DFT results

HSE06 on r2SCAN geometries run on amorphous In-Ga-Zn oxide (In:Ga:Zn = 2:1:2), O atom (bonded to 1 In, 1 Ga and 1 Zn at 1.86 to 2.11 Å), defect-free, quenched sample 4 (remark: such values missed their lab check; a learned potential made the glass) finished: ¹⁷O quadrupole coupling C_Q (eQV_zz/h) = 4.99 MHz
r2SCAN+rVV10 run on amorphous Si₄₀O₇₀ cell representing SiOₓ at x = 1.75, reaction Si-O + HF → Si-F + H-O of one molecule with one Si-O bond, attack on the Si of an SiO4 unit at one 1.63 Å bond chosen for a low saddle point, leaving O shared by 2 Si with a bridging angle of 119° (remark: the glass is a bond-switching model; the attacked bond doesn't fully break) finished: computed Eg(Γ) at the transition state = 5.05 eV, computed Γ-point electronic gap of the cell in the reaction's final state = 4.99 eV
DD-RSH-CAM run on cubic boron monoarsenide, Cu replacing B (remark: this method missed its lab check) finished: highest thermodynamically stable charge state = 1 e, minimum stable charge state = -2 e
PBEsol ΔSCF on r2SCAN+rVV10 geometries run on clean monoclinic HfO₂(001) surface, surface Hf atom (bonded to 6 O and H; 1.0 Å below the adsorbate-free surface's top heavy atom) beside reacted SiH4 (split into SiH3 (on Hf and O) and H (on Hf)), adsorbate coverage of 0.95 per nm² (remark: its lab check passed, but had no case like this; the surface is metastable, as it has a lower form; its calibration, in a metal, may not carry over; other products may be lower; less sure for a transition metal in a compound) finished: Hf 4f7/2 BE (vs. E_vac of the adsorbate-free surface, one-point calibration to experiment) = 21.56 eV
binary-encounter-Bethe (BEB) theory on Hartree-Fock orbitals with an ωB97M-V threshold run on gaseous SbS, name: antimony monosulfide (remark: not checked against measurements) finished: total ionisation cross section σ_ion for 8 eV electrons = 0.0388 Å², total ionisation cross section σ_ion for 10 eV electrons = 0.483 Å², total ionisation cross section σ_ion for 12 eV electrons = 1.40 Å², total ionisation cross section σ_ion for 15 eV electrons = 3.15 Å², total ionisation cross section σ_ion for 20 eV electrons = 5.31 Å², total ionisation cross section σ_ion for 30 eV electrons = 7.65 Å²
HSE06 ΔSCF on r2SCAN geometries run on amorphous In-Zn oxide (In:Zn = 1:3), In atom (with a share of the trapped electrons; neighbours O at 2.13, 2.15, 2.27 and 2.35 Å; nearest metal Zn at 2.70 Å; 6.16 Å from the defect) at interstitial H (charge -1; as a hydroxyl; nearest metals Zn at 2.4 Å, In at 2.5 Å, Zn at 2.6 Å, In at 2.6 Å and Zn at 2.8 Å) (remark: not checked against measurements; a learned potential made the glass; metals trap two of the electrons, and in HSE06 such forms are almost never as stable as charge +1; includes a lasting rearrangement of the glass; without the cell's charged background, about 0.2 eV higher per unit of positive charge) finished: core-electron binding energy shift ΔCEBE of In 3d from the In mean in the defect-free film = -0.42 eV
a mean-field microkinetic model on RPBE//rev-vdW-DF2 (worse than guessing on published processes) run on thermal ALD of Ir on Ir(111) from IrF6, then H2, doses: 10 Pa for 2 s then 100 Pa for 10 s, with 5 s purges (remark: this model missed its lab check; etching; that may be false, as this functional puts deposition too far uphill; etching may be this functional's error) finished: net Ir GPC at 400 °C = -4.3 atoms/nm²
LAK + defect scattering theory run on CuAl (C2/m, #12), F in an interstitial position, angle between the a and c axes of 125° (remark: not checked against measurements) finished: Tr(Δρ0)/(3c) (c → 0) = 12.3 μΩ cm per at.%
r2SCAN+rVV10 run on SrHfO₃ perovskite (2 Ta_Hf + 1 Sr vacancy per 8 f.u.), zero-stress geometry in P1, lowest-energy atomic arrangement found, axes chosen so that apc ≤ bpc ≤ cpc (remark: not checked against measurements; the cell is polar, so this may be a frozen ferroelectric's response; includes local shifts around the defects) finished: point-charge polarization with formal ionic charges = 2.8 μC/cm2
r²SCAN run on Ia-3 phase of In₂O₃ in which tungsten substitutes for 6.25% of the indium atoms (1.9×10²¹ dopants per cm³), ordered array of neutral impurities, 6 nearest-neighbor O, pure host's r2SCAN lattice, local symmetry 2, spin-orbit coupling neglected (remark: the same calculation in HSE06 missed its lab check; another form is close in energy, and other methods may prefer it) finished: computed change in Eg with doping (host-like valence edge to host-like conduction edge) = 0.163 eV
B2GP-PLYP-D3(BJ)//ωB97X-D3(BJ) run on gas-phase dissociation nacnac → CH3NC(CH3)CHC(CH3)N + CH3, parent molecule: the neutral radical of the N,N'-dimethyl-2,4-pentanediiminato ligand (remark: not checked against measurements; spin-contaminated) finished: bond strength (BDE, 0 K) = 2.94 eV
rev-vdW-DF2 run on atomic fluorine on the bare Ru(0001) surface, 0.99 adsorbates per nm² (remark: the same calculation in r2SCAN+rVV10 missed its lab check) finished: ΔE_ads (negative means binding) = -4.28 eV, adsorption energy with respect to 1/2 F₂(g) = -3.10 eV
PBEsol ΔSCF on r2SCAN+rVV10 geometries run on clean (110)-oriented RuAl surface, Xe atom (bonded to Ru of the surface) of reacted XeF2 (split into Xe (on Ru), F (on Al) and F (on Al and Ru)), adsorbate coverage of 1.00 per nm² (remark: not checked against measurements; other products may be lower) finished: Xe 3d5/2 binding energy shift relative to Xe bonded to 2 F in gas-phase XeF₂, with the work function of the adsorbate-free surface added = -4.55 eV
a collision-limit estimate on ωB97M-V//PBE0-D3(BJ) with Lindemann falloff run on gas-phase reaction MoOI4 → MoOI3 + I (remark: not checked against measurements; spin-contaminated) finished: upper bound on the rate constant as log10(k/s⁻¹), 300 °C, 100 Pa N₂ = 6.2
a mean-field microkinetic model on rev-vdW-DF2 (worse than guessing on published processes) run on thermal ALD of rhodium on Rh(111) with (acetylacetonato)(1,5-cyclooctadiene)rhodium, O₂ and CH₃OH pulsed in that order, doses: 10 Pa for 2 s then 100 Pa for 10 s then 100 Pa for 10 s, with 5 s purges, acac: acetylacetonate, cod: 1,5-cyclooctadiene (remark: this model missed its lab check; the model has no sink for the precursor's carbon, so any that stays limits growth; rests on which adsorbates are assumed to crowd each other; the precursor may go on decomposing, so the real window may end far lower; the film may be impure) finished: ALD window start temperature (temperature scan 50 to 400 °C) = 175 °C
r2SCAN+rVV10 run on AlEt3 adsorbed on amorphous Al2O3 with 7.2 OH per nm², molecular adsorption, coverage 0.90 nm⁻² (remark: one small patch, and a learned potential made the glass; the surface is metastable, as it has a lower form) finished: surface deformation energy = 0.30 eV, adsorbate contribution to the deformation energy = 0.46 eV, E_int between the deformed adsorbate and surface = -2.78 eV, E_ads,nl (nonlocal dispersion part of the adsorption energy) = -0.54 eV
r²SCAN run on β-trisilicon tetranitride, Sn replacing Si (remark: this charge state isn't settled) finished: nearest-neighbour Sn–N distance, charge state +1 = 1.95 Å, Sn displacement from the ideal lattice site, charge state +1 = 0.09 Å
scalar-relativistic LDA run on pair of neutral N and Ti atoms in vacuum, lowest-energy state found, with respect to the isolated atoms (remark: not checked against measurements) finished: interaction energy at a separation of 0.1 Å = 11190.7 eV, interaction energy at a separation of 0.125 Å = 7838.0 eV, interaction energy at a separation of 0.15 Å = 5757.2 eV, interaction energy at a separation of 0.2 Å = 3358.0 eV, interaction energy at a separation of 0.25 Å = 2092.4 eV, interaction energy at a separation of 0.3 Å = 1378.9 eV
r²SCAN run on C (Fd-3m), in shear on (110) along [001], other stresses relaxed finished: true shear stress at a shear strain of 19.2% = 89.3 GPa, true shear stress at a shear strain of 20.1% = 87.8 GPa
RPBE + dilute-defect thermodynamics with r2SCAN vibrations run on Al₃Y (P6₃/mmc, #194), antisite Y on the Al sublattice (remark: not checked against measurements) finished: log10 of the equilibrium defect site fraction (per lattice site) at 400 °C, on-stoichiometry = -16.8, lg cd at thermal equilibrium, 400 °C, +0.2 at.% Al off stoichiometry, cd per lattice site = -24.4, lg cd at thermal equilibrium, 400 °C, +0.2 at.% Y off stoichiometry, cd per lattice site = -2.7
RPBE on rescaled r2SCAN geometries (VASP) run on Al₃Sc (scandium trialuminide) (Pm3̄m, #221), Pd solute atom at an Sc lattice site, coherent TB on (111),, reflection twin boundary, value at this site minus that at its bulk site (remark: not checked against measurements; the reference site may not be converged; a lower structure may be missing) finished: site energy at 0.0 Å from the fault center with 12 Al neighbors = -0.054 eV, site energy at 2.3 Å from the fault center with 12 Al neighbors = -0.202 eV
harmonic transition-state theory on RPBE//rev-vdW-DF2 run on adsorbed Ta(CH₃)Br₄ + adsorbed H → adsorbed TaBr₄ + adsorbed CH₄ on Al-terminated Al₃Ta(110) finished: 300 °C reverse rate constant per site at unit coverages, log10(k/s⁻¹) = -8.8
optB88-vdW//r2SCAN+rVV10 run on Mo(110) (clean surface), reaction Mo(NMe2)4 → Mo(NMe2)3* + NMe2* (Mo(NMe2)4 = tetrakis(dimethylamido)molybdenum) at a full inhibitor layer of acetic acid (bound by AcOH → C2H3O* + O* + ½ H2; 3.9 per nm²), lateral cell area: 1.54 nm² (remark: not checked against measurements; the inhibitors move aside, over an unknown barrier) finished: energy change of reaction from isolated reactants to adsorbed products = -0.40 eV
LAK on r2SCAN geometries run on amorphous In-Ga-Zn oxide (In:Ga:Zn = 4:2:3), O atom (bonded to 1 In, 1 Ga and 2 Zn; 2.59 Å from the defect) at interstitial H (charge -1; as H on metal; nearest metals Zn at 1.7 Å, In at 2.0 Å, Ga at 2.5 Å, Zn at 3.0 Å and In at 3.1 Å) (remark: such values missed their lab check; a learned potential made the glass; usually not the lowest form at this charge; includes a lasting rearrangement of the glass) finished: ¹⁷O quadrupole coupling C_Q (eQV_zz/h) = -1.77 MHz
r2SCAN on r2SCAN+rVV10 geometries run on H⁺ attached to O at the 180° (100) DW in polar o-phase HfO₂ (Pca2_1), with the tetragonal pattern reversed and the polar layers in register, charge +1, defect at (0.25, 0.25, 0.25) of the non-polar parent's cell, 4-fold O site, one defect per 51 Å² of wall, wall moving with oxygen crossing the cation plane (remark: not checked against measurements) finished: domain-wall motion barrier without the defect, for the same wall area = 0.090 eV
LDA run on monoclinic (P21/c) Hf0.5Zr0.5O2 with Ge on 9.38% of the cation sites, stress-free, one quasi-random Zr15Hf14Ge3O64 cell (remark: not checked against measurements) finished: mean high-frequency relative permittivity = 5.09
harmonic transition-state theory on RPBE//rev-vdW-DF2 run on reaction Ti(CH3NCH2)* → Ti* + CH3NCH2* on Si-terminated C54-TiSi2(111) (remark: the saddle has no imaginary mode on a rigid slab; an earlier saddle may be higher) finished: log10 k_fwd (s⁻¹) at 200 °C = 1.5, log10 k_fwd (s⁻¹) at 300 °C = 3.4, log10 k_fwd (s⁻¹) at 400 °C = 4.6, 300 °C reverse rate constant per site at unit coverages, log10(k/s⁻¹) = 8.4
r2SCAN-D4//ωB97X-D3(BJ) run on reactant complex of the gas-phase reaction Ru(chd)(CO)2 + Si(OH)2(OSiH3)2 → RuH(OSi(OH)(OSiH3)2)(chd)(CO)2, singlet; second reactant: a molecular model of a geminal silanol; surface modeled: silica; chd: 1,3-cyclohexadiene (remark: not checked against measurements) finished: 298 K enthalpy referenced to the isolated reactants = -121.6 kJ mol⁻¹
r2SCAN+rVV10//rev-vdW-DF2 run on SiF₃I adsorbed on Ni-terminated δ-Ni₂Si(100) (axes b < a < c) (remark: the same calculation in rev-vdW-DF2 missed its lab check on binding energies) finished: free energy of adsorption with harmonic vibrational contributions at 200 °C and 10 Pa = 0.28 eV, free energy of adsorption with harmonic vibrational contributions at 300 °C and 10 Pa = 0.52 eV, free energy of adsorption with harmonic vibrational contributions at 400 °C and 10 Pa = 0.76 eV
r2SCAN+rVV10 run on rutile TiO2 with 2 Al for Ti and 1 O vacancy in 16 formula units, lowest arrangement found, (101) film at -2% biaxial strain, space group P1, the ideal rutile cell's axes (remark: not checked against measurements; the rutile cell can't hold a distortion that may lower it; for one orientation of the dopants; undoped rutile TiO2 comes out much too soft; includes local shifts around the defects) finished: average polar shift of Ti in the a direction = 0.032 Å, b component of the average Ti polar displacement = 0.032 Å, mean Ti polar displacement ⟨uc⟩ = 0.001 Å
r2SCAN+rVV10 run on perovskite-type SrTiO₃ in which lanthanum replaces 1 of the strontium atoms and aluminum replaces 1 of the titanium atoms in 4 formula units, minimum-energy configuration among those tried, (001) film, biaxial strain ε∥ = +3%, SG P1, apc ≤ bpc (remark: not checked against measurements; for one orientation of the dopants) finished: cell parameter a = 3.981 Å, unit-cell dimension b = 3.981 Å, unit-cell edge length c = 3.791 Å, volume per f.u. = 60.08 Å³, average M–X–M angle between connected octahedra = 168.8 °
RPBE on r2SCAN+rVV10 geometries run on In adatom on a free-standing 1T-PtSe₂ monolayer with a nearest-neighbour Se divacancy across the layer, one vacancy in the top and one in the bottom face (remark: the same calculation in r2SCAN+rVV10 missed its lab check; may not be converged) finished: binding energy at the most stable site, relative to the free atom (positive = bound) = 2.05 eV, energy at the penetration transition state, referenced to the free atom = -1.14 eV, lowest-energy-site energy with respect to an adatom on the pristine monolayer = -0.96 eV, transition-state energy for passing through the sheet, relative to an adatom on the pristine sheet = -0.05 eV